{"compound": "aluminium nitride", "system": "pair made of substitutional lithium on the aluminum site and substitutional titanium on the aluminum site (LiAl–TiAl), charge +1, spin 1, about C1 symmetry, nucleus: Al with 4 N at 1.87 to 1.89 Å, 4.61 Å from the atom with the most spin", "method": "PBEsol on HSE06 geometries", "remark": "the ground state is unsure", "quadrupole coupling eQVzz/h of ²⁷Al [MHz]": -3.56, "net spin on the atom (in its Voronoi cell) [electrons]": 0.001}
{"compound": "α-Al2O3", "space_group": "R-3c", "system": "Os on Al's site, charge +1, spin 1, about C1 symmetry, nucleus: Al with 6 O at 1.85 to 1.97 Å, 3.3 Å from the atom with the most spin", "method": "DD-PBE0 on HSE06 geometries", "remark": "not fully relaxed", "quadrupole coupling eQVzz/h of ²⁷Al [MHz]": -1.42, "net spin on the atom (in its Voronoi cell) [electrons]": 0.005}